{"compound": "Nb3V", "space_group": "P4/mmm, #123", "method": "PBEsol", "bulk modulus [GPa]": 183}
{"compound": "W2Ta3", "space_group": "C2/m", "method": "PBEsol", "lowest optical phonon at the zone centre (negative if imaginary) [cm⁻¹]": 110.8}
{"compound": "Ba2Br5", "space_group": "Ibam, #72", "method": "SOGGA", "density of states within about 0.4 eV of the Fermi level [states/eV per atom]": 0.175}
{"compound": "CdF6Ir", "space_group": "R-3, #148", "method": "SCAN+rVV10", "density of states within about 0.2 eV of the Fermi level [states/eV per atom]": 0.599, "spin polarisation near the Fermi level [%]": -99.90, "largest spin moment on one atom [μB]": 0.721}
{"compound": "As2TaY2Zr", "space_group": "Immm, #71", "method": "LDA", "volume [Å³/atom]": 20.1}
{"compound": "PtZn2", "space_group": "P-3m1, #164", "system": "lattice fixed to that of PtAu2", "method": "PBEsol+SOC", "density of states within about 0.2 eV of the Fermi level [states/eV per atom]": 0.483, "mean Fermi velocity [10⁵ m/s]": 7.003}
{"compound": "InSe2SnZn3", "space_group": "R-3m, #166", "system": "lattice fixed to that of Ni3InSnSe2", "method": "HSE06", "theoretical band gap [eV]": 0.00}
{"compound": "CSi5", "space_group": "P-6m2, #187", "system": "-3% axial strain along [1-100] at fixed cross-section", "method": "HSE06", "density of states within about 0.4 eV of the Fermi level [states/eV per atom]": 0.074, "energy relative to the unstrained cell [meV/atom]": 9.776, "uniaxial stress, positive in tension [GPa]": -6.128}
{"compound": "C3Ti4", "space_group": "Cmmm, #65", "method": "vdW-DF-cx", "density of states within about 0.2 eV of the Fermi level [states/eV per atom]": 0.446}
{"compound": "GdO4V", "space_group": "P4/nbm, #125", "method": "PBEsol", "largest spin moment on one atom [μB]": 6.885}
{"compound": "CuNb3Ru4", "space_group": "I4/mmm, #139", "method": "MS1", "remark": "doubtful: it includes the strain energy of another functional's geometry", "energy of formation [eV/atom]": -0.28}
{"compound": "CSiVW", "space_group": "Pmm2, #25", "method": "PET-MAD-S 1.6 (machine-learned potential)", "energy of formation [eV/atom]": -0.11}
{"compound": "Cd2Hg2SSe3", "space_group": "P3m1, #156", "method": "r²SCAN", "lowest optical phonon at the zone centre (negative if imaginary) [cm⁻¹]": 18.43, "mean lattice thermal conductivity at 300 K [W/(m K)]": 0.817, "lattice thermal conductivity across the c axis at 300 K [W/(m K)]": 0.972, "lattice thermal conductivity along the c axis at 300 K [W/(m K)]": 0.508, "mean lattice thermal conductivity at 300 K with a single isotope of each element [W/(m K)]": 0.823}
{"compound": "CuNiO2", "space_group": "C2/m, #12", "system": "-0.5% isotropic strain within the (001) plane", "method": "r²SCAN", "remark": "doubtful", "volume [Å³/atom]": 9.5}
{"compound": "MoRu2Co", "space_group": "P4/mmm", "method": "TM", "energy of formation [eV/atom]": 0.02}
{"compound": "AgAl2AuO4", "space_group": "P-6m2, #187", "method": "PBEsol+D3(BJ)", "theoretical smallest direct gap [eV]": 1.831}
{"compound": "AlC2RuTi4", "space_group": "P-6m2, #187", "method": "PBEsol", "remark": "without LO-TO splitting", "top optical phonon [cm-1]": 640}
{"compound": "CdAlBiS", "space_group": "R3m", "method": "PBEsol", "elastic constant C44 [GPa]": 16.21, "Poisson's ratio (Hill average)": 0.325, "longitudinal speed of sound in a polycrystal [km/s]": 3.618, "transverse speed of sound in a polycrystal [km/s]": 1.842, "elastic Debye temperature [K]": 201.9}
{"compound": "hexagonal Sb2Te", "system": "+3% (0001) biaxial strain, out-of-plane dimension fixed", "method": "LDA", "density of states within about 0.2 eV of the Fermi level [states/eV per atom]": 0.051}
{"compound": "Ag5Sn", "space_group": "C2", "system": "-2% biaxial strain in the (100) plane", "method": "r²SCAN", "lattice constant a [Å]": 9.035, "lattice constant b [Å]": 5.002, "lattice constant c [Å]": 5.568, "density [g/cm³]": 10.13, "mean distance to the nearest neighbour [Å]": 2.883, "shortest distance from Sn to its first shell of neighbours [Å]": 2.890}
{"compound": "AlBGaSb3", "space_group": "Imm2, #44", "method": "HSE06", "density [g/cm³]": 5.213, "mean distance to the nearest neighbour [Å]": 2.499, "lattice constant a [Å]": 4.094, "lattice constant b [Å]": 4.109, "lattice constant c [Å]": 17.90, "mean distance from the Sb site to its 4 nearest neighbours [Å]": 2.540}
{"compound": "AuBaF6Na", "space_group": "C2, #5", "method": "PBEsol", "theoretical smallest direct gap [eV]": 1.948}
{"compound": "N3Ti2Zr", "space_group": "R32, #155", "method": "r²SCAN", "density of states within about 0.4 eV of the Fermi level [states/eV per atom]": 0.341}
{"compound": "CCa2CdIr", "space_group": "P4/mmm, #123", "method": "vdW-DF-cx", "remark": "without LO-TO splitting", "top optical phonon [cm-1]": 796}